| formula | symmetry | method | result |
|---|---|---|---|
| Sb$_3$Te | Cmcm | r2SCAN+rVV10 | unscreened free-electron (Drude) plasma energy 6.98 eV; minimum unscreened plasma energy over polarizations 5.94 eV; LSPR quality factor −ε′/ε″ (λ = 633 nm) 1.5; fraction of incident sunlight absorbed by an opaque specimen 16 %; T$_{lum}$ (film thickness 10 nm) 16 %; avg. Im ε$_{inter}$ for λ from 800 to 2500 nm 65 |
| ScHfCS | P-3m1 | DFT-r2SCAN | unscreened free-electron (Drude) plasma energy 3.13 eV; minimum unscreened plasma energy over polarizations 0.75 eV; lowest volume plasmon energy E$_p$ 20.16 eV; fraction of incident sunlight absorbed by an opaque specimen 56 %; T$_{lum}$ (film thickness 10 nm) 42 %; hyperbolic spectral bandwidth Δ(ħω) 0.50 eV |
| Y$_8$CSe$_3$S$_3$ | R$\bar{3}$m | DFT-r2SCAN | unscreened free-electron (Drude) plasma energy 2.60 eV; minimum unscreened plasma energy over polarizations 2.06 eV; lowest volume plasmon energy E$_p$ 13.15 eV; LSPR quality factor −ε′/ε″ (λ = 633 nm) 0.64; fraction of incident sunlight absorbed by an opaque specimen 49 %; T$_{lum}$ (film thickness 10 nm) 60 % |
| Ti$_2$Ir$_3$Al$_2$ | R$\bar{3}$m | DFT-r2SCAN | unscreened free-electron (Drude) plasma energy 3.33 eV; minimum unscreened plasma energy over polarizations 3.18 eV; lowest volume plasmon energy E$_p$ 19.48 eV; fraction of incident sunlight absorbed by an opaque specimen 51 %; T$_{lum}$ (film thickness 10 nm) 23 %; hyperbolic spectral bandwidth Δ(ħω) 0.00 eV |
| VGaAl$_2$ | I4/mmm | DFT-r2SCAN | unscreened free-electron (Drude) plasma energy 1.59 eV; minimum unscreened plasma energy over polarizations 1.29 eV; lowest volume plasmon energy E$_p$ 17.39 eV; fraction of incident sunlight absorbed by an opaque specimen 47 %; T$_{lum}$ (film thickness 10 nm) 13 %; hyperbolic spectral bandwidth Δ(ħω) 0.00 eV |
| CaLa$_3$Y$_2$Se$_6$ | C2/m | r2SCAN+rVV10 | unscreened free-electron (Drude) plasma energy 4.04 eV; minimum unscreened plasma energy over polarizations 3.81 eV; lowest volume plasmon energy E$_p$ 11.46 eV; LSPR quality factor −ε′/ε″ (λ = 633 nm) 0.31; fraction of incident sunlight absorbed by an opaque specimen 44 %; T$_{lum}$ (film thickness 10 nm) 73 % |
| Ti$_8$Sn$_2$C$_3$N$_3$ | P$\bar{3}$m1 | DFT-r2SCAN | unscreened free-electron (Drude) plasma energy 3.05 eV; minimum unscreened plasma energy over polarizations 2.02 eV; lowest volume plasmon energy E$_p$ 14.18 eV; LSPR quality factor −ε′/ε″ (λ = 633 nm) 0.17; fraction of incident sunlight absorbed by an opaque specimen 42 %; T$_{lum}$ (film thickness 10 nm) 25 % |
| Pt$_9$AuAl$_2$ | P4/mmm | DFT-r2SCAN | unscreened free-electron (Drude) plasma energy 4.75 eV; minimum unscreened plasma energy over polarizations 3.35 eV; LSPR quality factor −ε′/ε″ (λ = 633 nm) 0.23; fraction of incident sunlight absorbed by an opaque specimen 32 %; T$_{lum}$ (film thickness 10 nm) 15 %; hyperbolic spectral bandwidth Δ(ħω) 0.00 eV |
| BiPd$_2$O$_4$ | I4$_1$/a | DFT-r2SCAN | unscreened free-electron (Drude) plasma energy 1.53 eV; minimum unscreened plasma energy over polarizations 0.44 eV; fraction of incident sunlight absorbed by an opaque specimen 68 %; T$_{lum}$ (film thickness 10 nm) 61 %; hyperbolic spectral bandwidth Δ(ħω) 0.31 eV; avg. Im ε$_{inter}$ for λ from 800 to 2500 nm 6.0 |
| HfZn$_3$ | P6$_3$/mmc | DFT-r2SCAN | unscreened free-electron (Drude) plasma energy 4.58 eV; minimum unscreened plasma energy over polarizations 4.39 eV; lowest volume plasmon energy E$_p$ 15.35 eV; LSPR quality factor −ε′/ε″ (λ = 633 nm) 0.13; fraction of incident sunlight absorbed by an opaque specimen 42 %; T$_{lum}$ (film thickness 10 nm) 25 % |
| CaNbGe$_3$ | P6$_3$/mmc | DFT-r2SCAN | unscreened free-electron (Drude) plasma energy 3.20 eV; minimum unscreened plasma energy over polarizations 2.85 eV; lowest volume plasmon energy E$_p$ 15.78 eV; fraction of incident sunlight absorbed by an opaque specimen 48 %; T$_{lum}$ (film thickness 10 nm) 23 %; hyperbolic spectral bandwidth Δ(ħω) 0.00 eV |
| Lu$_3$As$_2$Se | P$\bar{3}$m1 | DFT-r2SCAN | unscreened free-electron (Drude) plasma energy 4.20 eV; minimum unscreened plasma energy over polarizations 3.53 eV; lowest volume plasmon energy E$_p$ 1.43 eV; width of the transparent region above the plasmon frequency 0.41 eV; fraction of incident sunlight absorbed by an opaque specimen 58 %; T$_{lum}$ (film thickness 10 nm) 60 % |
| CoPt$_7$ | Fm$\bar{3}$m | DFT-r2SCAN | unscreened free-electron (Drude) plasma energy 7.09 eV; LSPR quality factor −ε′/ε″ (λ = 633 nm) 0.90; fraction of incident sunlight absorbed by an opaque specimen 23 %; T$_{lum}$ (film thickness 10 nm) 18 %; avg. Im ε$_{inter}$ for λ from 800 to 2500 nm 52 |
| Ir$_4$InSb$_{12}$ | Im$\bar{3}$ | DFT-r2SCAN | unscreened free-electron (Drude) plasma energy 2.25 eV; lowest volume plasmon energy E$_p$ 16.33 eV; fraction of incident sunlight absorbed by an opaque specimen 52 %; T$_{lum}$ (film thickness 10 nm) 14 %; avg. Im ε$_{inter}$ for λ from 800 to 2500 nm 8.5 |
| AgZn$_4$Ga$_5$ | C2/m | DFT-r2SCAN | unscreened free-electron (Drude) plasma energy 7.56 eV; minimum unscreened plasma energy over polarizations 6.29 eV; lowest volume plasmon energy E$_p$ 13.04 eV; LSPR quality factor −ε′/ε″ (λ = 633 nm) 1.1; fraction of incident sunlight absorbed by an opaque specimen 17 %; T$_{lum}$ (film thickness 10 nm) 11 % |
| TiFe$_2$Ni | P4/mmm | DFT-r2SCAN | unscreened free-electron (Drude) plasma energy 4.28 eV; minimum unscreened plasma energy over polarizations 4.19 eV; lowest volume plasmon energy E$_p$ 14.11 eV; fraction of incident sunlight absorbed by an opaque specimen 41 %; T$_{lum}$ (film thickness 10 nm) 14 %; hyperbolic spectral bandwidth Δ(ħω) 0.00 eV |
| Ir$_3$Ge$_4$ | C2/m | DFT-r2SCAN | unscreened free-electron (Drude) plasma energy 4.36 eV; minimum unscreened plasma energy over polarizations 2.95 eV; lowest volume plasmon energy E$_p$ 20.31 eV; fraction of incident sunlight absorbed by an opaque specimen 53 %; T$_{lum}$ (film thickness 10 nm) 28 %; hyperbolic spectral bandwidth Δ(ħω) 0.00 eV |
| YCu$_8$Ag$_3$ | R3m | DFT-r2SCAN | unscreened free-electron (Drude) plasma energy 3.90 eV; minimum unscreened plasma energy over polarizations 3.73 eV; LSPR quality factor −ε′/ε″ (λ = 633 nm) 0.75; fraction of incident sunlight absorbed by an opaque specimen 30 %; T$_{lum}$ (film thickness 10 nm) 31 %; hyperbolic spectral bandwidth Δ(ħω) 0.00 eV |
| Rh$_3$IrZn$_2$ | P4/mmm | DFT-r2SCAN | unscreened free-electron (Drude) plasma energy 5.52 eV; minimum unscreened plasma energy over polarizations 4.22 eV; lowest volume plasmon energy E$_p$ 22.14 eV; LSPR quality factor −ε′/ε″ (λ = 633 nm) 0.42; fraction of incident sunlight absorbed by an opaque specimen 28 %; T$_{lum}$ (film thickness 10 nm) 15 % |
| Mg8Au2In3 | Cmmm | DFT-r2SCAN | unscreened free-electron (Drude) plasma energy 5.32 eV; minimum unscreened plasma energy over polarizations 4.78 eV; lowest volume plasmon energy E$_p$ 10.42 eV; LSPR quality factor −ε′/ε″ (λ = 633 nm) 0.99; fraction of incident sunlight absorbed by an opaque specimen 26 %; T$_{lum}$ (film thickness 10 nm) 26 % |
| Hf$_2$Pd$_3$Cu$_2$ | C2/m | DFT-r2SCAN | unscreened free-electron (Drude) plasma energy 3.75 eV; minimum unscreened plasma energy over polarizations 3.00 eV; lowest volume plasmon energy E$_p$ 11.05 eV; fraction of incident sunlight absorbed by an opaque specimen 48 %; T$_{lum}$ (film thickness 10 nm) 26 %; hyperbolic spectral bandwidth Δ(ħω) 0.00 eV |
| NbV | Pm$\bar{3}$m | DFT-r2SCAN | unscreened free-electron (Drude) plasma energy 6.60 eV; lowest volume plasmon energy E$_p$ 10.60 eV; fraction of incident sunlight absorbed by an opaque specimen 35 %; T$_{lum}$ (film thickness 10 nm) 18 %; avg. Im ε$_{inter}$ for λ from 800 to 2500 nm 40 |
| La2Pt3ZnP4 | P-4m2 | DFT-r2SCAN | unscreened free-electron (Drude) plasma energy 2.63 eV; minimum unscreened plasma energy over polarizations 1.93 eV; lowest volume plasmon energy E$_p$ 16.22 eV; fraction of incident sunlight absorbed by an opaque specimen 48 %; T$_{lum}$ (film thickness 10 nm) 31 %; hyperbolic spectral bandwidth Δ(ħω) 0.00 eV |
| YSc4Ni5 | P4/mmm | DFT-r2SCAN | unscreened free-electron (Drude) plasma energy 5.20 eV; minimum unscreened plasma energy over polarizations 3.19 eV; lowest volume plasmon energy E$_p$ 13.12 eV; LSPR quality factor −ε′/ε″ (λ = 633 nm) 0.23; fraction of incident sunlight absorbed by an opaque specimen 41 %; T$_{lum}$ (film thickness 10 nm) 46 % |
| Y$_6$Ru$_5$Zn | Cmmm | DFT-r2SCAN | unscreened free-electron (Drude) plasma energy 4.13 eV; minimum unscreened plasma energy over polarizations 3.91 eV; lowest volume plasmon energy E$_p$ 11.37 eV; LSPR quality factor −ε′/ε″ (λ = 633 nm) 0.33; fraction of incident sunlight absorbed by an opaque specimen 40 %; T$_{lum}$ (film thickness 10 nm) 36 % |
| ScAuZn11 | C2/m | DFT-r2SCAN | unscreened free-electron (Drude) plasma energy 5.64 eV; minimum unscreened plasma energy over polarizations 5.03 eV; lowest volume plasmon energy E$_p$ 12.30 eV; LSPR quality factor −ε′/ε″ (λ = 633 nm) 0.25; fraction of incident sunlight absorbed by an opaque specimen 32 %; T$_{lum}$ (film thickness 10 nm) 17 % |
| Rh$_5$Zn$_4$Sn | P4/mmm | DFT-r2SCAN | unscreened free-electron (Drude) plasma energy 5.23 eV; minimum unscreened plasma energy over polarizations 4.24 eV; lowest volume plasmon energy E$_p$ 18.61 eV; LSPR quality factor −ε′/ε″ (λ = 633 nm) 0.11; fraction of incident sunlight absorbed by an opaque specimen 40 %; T$_{lum}$ (film thickness 10 nm) 27 % |
| LaScPt$_2$Sn$_2$ | P$\bar{3}$m1 | DFT-r2SCAN | unscreened free-electron (Drude) plasma energy 3.91 eV; minimum unscreened plasma energy over polarizations 3.57 eV; lowest volume plasmon energy E$_p$ 12.64 eV; fraction of incident sunlight absorbed by an opaque specimen 51 %; T$_{lum}$ (film thickness 10 nm) 30 %; hyperbolic spectral bandwidth Δ(ħω) 0.00 eV |
| Sc4NiRu2Sn | R-3m | DFT-r2SCAN | unscreened free-electron (Drude) plasma energy 3.64 eV; minimum unscreened plasma energy over polarizations 3.36 eV; lowest volume plasmon energy E$_p$ 13.81 eV; fraction of incident sunlight absorbed by an opaque specimen 45 %; T$_{lum}$ (film thickness 10 nm) 36 %; hyperbolic spectral bandwidth Δ(ħω) 0.00 eV |
| La$_2$Ni$_3$PtP$_4$ | P$\bar{4}$m2 | DFT-r2SCAN | unscreened free-electron (Drude) plasma energy 3.57 eV; minimum unscreened plasma energy over polarizations 2.88 eV; lowest volume plasmon energy E$_p$ 16.53 eV; fraction of incident sunlight absorbed by an opaque specimen 48 %; T$_{lum}$ (film thickness 10 nm) 30 %; hyperbolic spectral bandwidth Δ(ħω) 0.00 eV |
| YSc2S4 | Cmcm | DFT-r2SCAN | unscreened free-electron (Drude) plasma energy 2.30 eV; minimum unscreened plasma energy over polarizations 1.48 eV; lowest volume plasmon energy E$_p$ 1.41 eV; width of the transparent region above the plasmon frequency 0.00 eV; fraction of incident sunlight absorbed by an opaque specimen 73 %; T$_{lum}$ (film thickness 10 nm) 87 % |
| Li$_2$AuGa | F$\bar{4}$3m | DFT-r2SCAN | unscreened free-electron (Drude) plasma energy 7.85 eV; lowest volume plasmon energy E$_p$ 3.34 eV; width of the transparent region above the plasmon frequency 0.00 eV; LSPR quality factor −ε′/ε″ (λ = 633 nm) 4.2; fraction of incident sunlight absorbed by an opaque specimen 15 %; T$_{lum}$ (film thickness 10 nm) 55 % |